TaReOsAl (F-43m) by r2SCAN -> E_f -0.45 eV/atom
Fm-3m Pt(111) on Pm-3m FeNi3(111) by r2SCAN+rVV10 -> interface separation energy 4.62 J m⁻², smallest cross-interface atomic separation 2.40 angstrom, work function of Pt minus that of FeNi3 0.601 eV
Ni2In3 (0001) [P-3m1]/BN (0001) [P6_3/mmc] by r2SCAN+rVV10 (remark: this method failed a lab check: work of separation) -> interface separation energy 0.342 J m⁻²
Cs2ZrCl6 (100) [Fm-3m] on a 4H SiC (11-20) substrate by r2SCAN+rVV10 with HSE06 band edges -> valence band offset (Cs2ZrCl6 relative to SiC) -2.54 eV, conduction band offset (Cs2ZrCl6 relative to SiC) -0.761 eV
V (110) [Im-3m]/GeTe (11-20) [R3m] by r2SCAN+rVV10 -> smallest cross-interface atomic separation 2.43 angstrom, interface dipole (ID) 0.615 eV
SrSi/Si (110) by r2SCAN with HSE06 band edges -> electron injection barrier 0.449 eV, hole injection barrier 0.670 eV
Rb2PbCl6 (100) [Fm-3m]/Cs2SnCl6 (100) [Fm-3m], fit 3 by r2SCAN+rVV10 -> interface separation energy 0.547 J m⁻², smallest cross-interface atomic separation 3.59 angstrom, interface dipole (ID) 0.379 eV
MgO2H2 (0001) [P-3m1]/SrMg2Bi2 (0001) [P-3m1], fit 2 by r2SCAN+rVV10 -> interface separation energy 0.503 J m⁻², smallest cross-interface atomic separation 2.07 angstrom, interface dipole (ID) -2.56 eV
orthorhombic HoCoNi2Be2(2 0 1) (Cmmm) by r2SCAN -> electron work function 3.97 eV
NaCl (100) [Fm-3m] on a Sr3P2O8 (0001) [R-3m] substrate by r2SCAN+rVV10 with HSE06 band edges -> valence band offset (NaCl relative to Sr3P2O8) -0.839 eV, conduction band offset (NaCl relative to Sr3P2O8) -1.69 eV
two-layer VF4 by r2SCAN+rVV10 (remark: this method failed a lab check: normal stiffness) -> interlayer normal stiffness 80.4 GPa/nm
ZrW2 (100) [Fd-3m]/GaN (11-20) [P6_3mc] by r2SCAN+rVV10 (remark: this method failed a lab check: work of separation) -> interface separation energy 3.53 J m⁻²